{"formula": "tetragonal AgInS2 (110)/cubic BeTe (110) interface", "xc": "r2SCAN+rVV10 with HSE06 band edges", "remark": "not checked against measurements", "valence offset (film less substrate) [eV]": -0.86, "conduction offset (film less substrate) [eV]": -1.79}